1. gaseous MoCl2(CO), name: carbonyldichloromolybdenum: G0W0@ωB97X-D3(BJ)//ωB97X-D3(BJ) (remark: not checked against measurements; a ground state's spin is unsure) negative of the energy of occupied level 19 relative to vacuum, counted from the highest, degenerate levels grouped 36.5 eV
2. AlCl₄ on the Al/Cu-terminated (101) facet of the θ phase of CuAl₂: optB88-vdW//rev-vdW-DF2 (remark: the same calculation in rev-vdW-DF2 missed its lab check; some starts fell apart, so it may be short-lived) formation energy, ΔE_form, using solid Al, HCl gas and H₂ gas as references -6.01 eV
3. amorphous mixed oxide of indium, gallium and zinc in the atomic proportions 3:2:1, Zn atom (neighbours O at 1.85, 1.92 and 1.94 Å; nearest metal Ga at 2.90 Å; 2.46 Å from the defect) at an O vacancy (charge +2; the missing O was bonded to 3 In and 1 Zn; nearest metals In at 2.3 Å, In at 2.3 Å, Zn at 2.5 Å, In at 2.5 Å and Ga at 3.4 Å): HSE06 ΔSCF on r2SCAN geometries (remark: not checked against measurements; a learned potential made the glass; includes a lasting rearrangement of the glass; without the cell's charged background, about 0.2 eV higher per unit of positive charge) ΔBE(Zn 2p) relative to the Zn mean in the defect-free film 0.78 eV
4. SiH3OCH(CH3)2 adsorbed on Si/Ti-terminated Ti5Si3(0001): rev-vdW-DF2 (remark: the program warned about an electronic state) zero-point energy change on adsorption (ΔZPE) 0.01 eV, Bader charge on the adsorbate (net) -0.93 e, adsorbate-induced work function change, one adsorbate per 1.44 nm² -0.34 eV, harmonic ν_max of the adsorbate 3019 cm-1
5. amorphous In-Ga-Zn oxide (In:Ga:Zn = 2:3:1), Ga atom (neighbours O at 1.84, 1.84 and 1.85 Å; H at 1.62 Å; nearest metal Ga at 3.11 Å; 1.62 Å from the defect) at an O vacancy holding one H (charge +1; as H on metal; the missing O was bonded to 1 In and 2 Ga; nearest metals Ga at 1.8 Å, In at 2.2 Å, Ga at 2.5 Å, Ga at 3.4 Å and Ga at 3.8 Å): LAK ΔSCF on r2SCAN geometries (remark: not checked against measurements; a learned potential made the glass; without the cell's charged background, about 0.2 eV higher per unit of positive charge) ΔBE(Ga 2p) relative to the Ga mean in the defect-free film -0.19 eV
6. β-Si3N4(0001) with 6.0 F and 6.0 NH per nm², etch step (*N)2SiF2 + HCl(g) → (*N)SiClF2 + *NH (HCl breaking the Si-N back bond; once the site has reacted with 1 HF; the site also has a dative bond to *NH2), 1.50 nm² cell: HSE06-D3(BJ)//r2SCAN+rVV10 with a CCSD(T) cluster correction (remark: r2SCAN+rVV10 missed its lab check on barriers) activation energy from the adsorbed state 2.45 eV, transition-state energy relative to the separated reactants 2.14 eV
7. β-Ga2O3 [C2/m], F on O's site next to Fe on Ga's site, in its lowest form at each charge: HSE06 (remark: the pair may not be bound; the supercell may bias an open shell's anisotropy; not checked against measurements) thermodynamic transition level ε(+2/+1) relative to the valence band maximum at a hydrostatic volumetric strain of -1.5% 0.360 eV, thermodynamic transition level ε(+2/+1) relative to the valence band maximum at a hydrostatic volumetric strain of +1.5% 0.287 eV, ε(+2/+1) − E_VBM at -2% biaxial (001) strain 0.428 eV, ε(+2/+1) − E_VBM at +2% biaxial (001) strain 0.135 eV, Fermi level above EV at which the stable charge state changes between +2 and +1, at -1% strain under uniaxial stress along [100] 0.366 eV, Fermi level above EV at which the stable charge state changes between +2 and +1, at +1% strain under uniaxial stress along [100] 0.278 eV
8. zinc-blende carborundum, defect pair of P incorporated on the Si sublattice and B incorporated on the C sublattice (PSi–BC), 3C polytype, charge +1, spin 1/2, about Cs symmetry, nucleus: Si with 3 C at 1.89 Å and 1 B at 1.95 Å, 1.95 Å from the atom with the most spin: r2SCAN on HSE06 geometries (remark: probably depends on the cell's size; the isotropic part lacks core polarization) A_iso(²⁹Si) 18.5 MHz, anisotropic part b of the silicon-29 hyperfine interaction (where A∥ = a + 2b) 0.63 MHz
9. dipalladium silicide [P6̄2m], B at an interstitial site (Bᵢ), most stable position, B coordination: 2 Si + 3 Pd: r2SCAN Bader charge on B -0.55 e, V_Bader(B) 9.3 Å3
10. In/Gd co-doped zinc-blende AlN (12.5% In and 12.5% Gd, as fractions of cation sites), 0 GPa, Al₃₆In₆Gd₆N₄₈ quasirandom supercell, single configuration: HSE06 on r2SCAN+rVV10 geometries (remark: not checked against measurements; 4f levels left out) VBM relative to wurtzite, aligned at the anions -0.03 eV, E_CBM − E_CBM(wurtzite), aligned at the anions -0.15 eV
11. self-adatom on Rh(111) precovered with 11.9 Zn atoms nm⁻², surface cell area 1.01 nm²: RPBE//rev-vdW-DF2 (remark: the same calculation in rev-vdW-DF2 missed its lab check on clean surfaces) formation energy, Rh(s) reference 0.15 eV, shift in adsorption energy vs. the clean surface (positive if weaker) -1.21 eV
12. Pca2₁ HfO₂ with 6.25% Pr on cation sites, compensated by vacancies on 1.56% of O sites, zero external stress, one special quasi-random Hf₃₀Pr₂O₆₃ cell, domain-wall-free switching with interchange of the spacer and polar layers: PBEsol (remark: not checked against measurements) ΔE between final and initial polarization states, E_final − E_initial, with dopants kept on their original sites 24.0 meV per formula unit, switched charge density along c divided by two (Ps) 47.9 μC cm⁻²
13. amorphous In-Ga mixed oxide with a molar In-to-Ga ratio of 3:1, O atom (bonded to 3 In; 2.53 Å from the defect) at an O vacancy holding two H (charge 0; as two H on metals; the missing O was bonded to 3 In and 1 Ga; nearest metals In at 2.1 Å, Ga at 2.2 Å, In at 2.3 Å, In at 2.4 Å and In at 3.3 Å): HSE06 on r2SCAN geometries (remark: such values missed their lab check; a learned potential made the glass) nuclear quadrupole coupling constant C_Q of ¹⁷O 6.25 MHz
14. GaSb (110) surface, no adsorbates, etch step (*Sb)2(*SbBr)GaBr → the surface without it + GaBr(g) (GaBr leaving; once the site has reacted with 1 Br2), 1.58 nm² surface cell: rev-vdW-DF2//r2SCAN+rVV10 (remark: not checked against measurements; it's only for a move to another site) surface reaction energy before product desorption 0.60 eV
15. the Si vacancy on Si/W-terminated C11b WSi2(103), ideal cut: RPBE + transition-state theory with r2SCAN vibrations (remark: the same calculation in r2SCAN missed its lab check on pure metals' adatoms; this ideal face wouldn't be stable in equilibrium) log10 of the [010]-direction defect diffusion coefficient in cm²/s at 300 °C -8.8
16. reactant complex of the gas-phase abstraction Co(Me-amd)2 + OH → Co(CH3NC(CH3)NCH2)(Me-amd) + H2O, triplet; Me-amd: N,N'-dimethylacetamidinate: ωB97X-V C-H bond length (bond that breaks during the reaction) 1.10 Å, MBO(C–H) for the bond broken during the reaction 0.96, oxygen–hydrogen distance for the bond that the reaction forms 2.89 Å, bond order (Mayer) of the O–H bond formed on going from reactants to products 0.00
17. initially bare rutile SnO2(110), after replacing 2.3 O per nm² by S, reaction O(surface) + H2S(g) → S(surface) + H2O(g), 1.29 nm² surface cell: RPA@PBEsol//r2SCAN+rVV10 (remark: not checked against measurements; sensitive to the slab's thickness) integral reaction energy at this coverage, averaged from zero coverage -0.61 eV
18. cubic Y2O3 [Ia-3], vacancy of Y next to interstitial H, charge -2, C1 symmetry, local vibrational mode: the 3rd highest of 3 found about its light atoms, a bend or wag of H across its bond to O: r2SCAN (remark: its lab check passed, but had no case like this) harmonic vibrational frequency 658 cm-1, harmonic frequency with ¹⁸O substituted for ¹⁶O at a nearby O site 654 cm-1
19. zinc-blende GaP [F-43m], Cu on Ga's site, charge 0, spin 1, about C3v symmetry, nucleus: Cu with 4 P at 2.27 to 2.32 Å, part of the defect and with the most spin: DD-PBE0 on HSE06 geometries (remark: sensitive to the k-mesh) N↑ − N↓ in the atom's Voronoi cell 0.349 electrons
20. AlH3(N(CH3)3) adsorbed on Al/Sc-terminated Al3Sc(111) precovered with 2.5 (MeCp) per nm², 2.03 nm² cell: r2SCAN+rVV10//rev-vdW-DF2 (remark: the same calculation in rev-vdW-DF2 missed its lab check on clean surfaces; the surface itself rearranges; the layer rearranges into a higher form than its reference, and a lower one may exist; it may split as it lands; may include a further rebuilding of the surface) E_ads (negative if bound) -0.93 eV
21. Sn silicate Si-O scission by F⁻(aq) (cluster model SiF₃-OSn(OH)₃), associative pathway, 3 additional explicit waters, etchant concentration 1 mol/L: ωB97M-V/SMD//B3LYP-D4 (remark: this method missed its lab check; the metal has fewer neighbors than in many solids, so may react far more easily than its film; the metal may hold too few waters; forms with a further bridge, which can be much lower, were left out) ΔG‡ at 25 °C (maximum rise in G from the reactants or any prior minimum) 30.4 kJ mol⁻¹, log10 of the pseudo-first-order Eyring rate constant per bond in s⁻¹ at 25 °C and 1 mol/L etchant 7.5
22. bare 2×2 adatom–rest-atom reconstructed (111) face of Si, C atom (bonded to 2 H, C and S) of intact adsorbed EtSH, coverage = 0.65/nm2: r2SCAN ΔSCF on r2SCAN+rVV10 geometries (remark: not checked against measurements; the real surface's full reconstruction is left out; at best metastable, as a reacted form is lower) initial-state part of the C 1s shift (relative to C bonded to 2 H, C and S in gaseous EtSH) 1.58 eV
23. shorted MIM capacitor with a wurtzite Al₀.₆₇Sc₀.₃₃N(0001) dielectric and Pd(110) electrodes, single-domain film of 8 cation layers, minority cations ordered in zigzag chains, sharp interfaces, fcc Pd electrodes strained to the film lattice: spin-polarized r2SCAN+rVV10 on geometries relaxed without spin (remark: the same calculation in HSE06 missed its lab check; the electrode is strained by up to 5.6%; an electrode reconstructed) electron barrier Φe at the interface with negative bound polarization charge 2.22 eV, n-type SBH (polarization into the interface) 1.43 eV, EF − EV at the interface that the polarisation points away from 0.82 eV, hole injection barrier at the electrode to which the polarization points 1.61 eV
24. Sb_1 on clean GaAs(110): r2SCAN+rVV10 adatom–As bond length (shortest) at the most stable site 2.75 Å, height h at the preferred adsorption site, above the top atom of the clean surface 1.02 Å, net atomic charge from Bader analysis at the most stable site 0.05 e, adatom spin moment magnitude (Hirshfeld) at the preferred adsorption site 0.57 μ_B
25. amorphous Ga-Zn mixed oxide with a molar Ga-to-Zn ratio of 2:1, O atom (bonded to 2 Ga and 1 Zn at 1.83 to 1.94 Å) (the lower in coupling of 2 such), sample 4, generated by quenching, no defect introduced: r2SCAN (remark: such values missed their lab check; a learned potential made the glass) nuclear quadrupole coupling constant C_Q of ¹⁷O 4.91 MHz, electric-field-gradient (EFG) asymmetry η 0.73
26. amorphous In-Zn mixed oxide with a molar In-to-Zn ratio of 1:2, O atom (bonded to 1 In and 3 Zn at 1.94 to 2.17 Å), sample 4, generated by quenching, no defect introduced: HSE06 on r2SCAN geometries (remark: such values missed their lab check; a learned potential made the glass) nuclear quadrupole coupling constant C_Q of ¹⁷O 3.00 MHz
27. 2H-WSe2 [P63/mmc], interstitial Cr: HSE06 (remark: a lower state may be missing; less sure for a partly filled d or f shell; a charge may not be stable; this method missed its lab check) charge-state transition level (2+/+) referenced to the VBM 0.06 eV
28. Zn/Sn co-doped zinc-blende GaN (12.5% Zn and 12.5% Sn, as fractions of cation sites), 0 GPa, Ga₃₆Zn₆Sn₆N₄₈ quasirandom supercell, single configuration: r2SCAN (remark: not checked against measurements) a-axis lattice constant 4.566 Å
29. ScF₃(100), fivefold site, reaction Sc(OiPr)2* + F* + iPrOH(g) → Sc(OiPr)3* + HF(g) at a top Sc atom (originally bonded to 5 F), 1.62 nm² surface cell: rev-vdW-DF2//r2SCAN+rVV10 (remark: not checked against measurements; a state may be metastable; includes a rearrangement of the surface) ΔE of ligand uptake 0.79 eV
30. cleavage of the B–O bond in the borosilicate glass model cluster B(OH)F–OSi(OH)₃ by aqueous H₃PO₄ in the presence of H₃O⁺, 1 M pre-complexed etchant, +3 explicit H2O, associative route: ωB97M-V/SMD//B3LYP-D4 (remark: this method missed its lab check; the change with temperature is unreliable) ΔG‡ at 80 °C (maximum rise in G from the reactants or any prior minimum) 64.3 kJ mol⁻¹, log10 k (Eyring, per bond, k in s⁻¹, 80 °C, 1 M preassociated etchant) 3.4, ΔG‡ at 160 °C (maximum rise in G from the reactants or any prior minimum) 80.6 kJ mol⁻¹, log10 k (Eyring, per bond, k in s⁻¹, 160 °C, 1 M preassociated etchant) 3.2
31. IrCp(CO)2 adsorbed on Ir(100): rev-vdW-DF2 (remark: an adsorbate's ring lies on the surface, and has nearly left its metal) zero-point energy change on adsorption (ΔZPE) -0.07 eV, Bader charge on the adsorbate (net) -0.23 e, adsorbate-induced work function change, one adsorbate per 1.86 nm² -0.38 eV, harmonic ν_max of the adsorbate 3044 cm-1
32. 4H-SiC (P63mc) with a substitutional V concentration of 1.3×10²¹/cm³ (2.78% of C lattice sites), neutral dopants in a periodic cell, on a hexagonal site adjacent to 4 Si, pure-host r2SCAN lattice, site symmetry m, spin-orbit coupling excluded: HSE06 on r2SCAN geometries (remark: not checked against measurements; another form is close in energy, and other methods may prefer it) calculated first moment of the lowest minority-spin in-gap impurity band above the VBM 0.59 eV, calculated E_min(IB, minority spin) − E_VBM for the lowest in-gap impurity band 0.56 eV, calculated E_top − E_VBM of the lowest minority-spin in-gap impurity band 0.70 eV, electron filling of the lowest-energy minority-spin impurity band in the bandgap 100 %, share on V of the lowest minority-spin impurity band in the gap 43 %, neighbor-atom character around V of the lowest in-gap impurity band in the minority-spin channel 25 %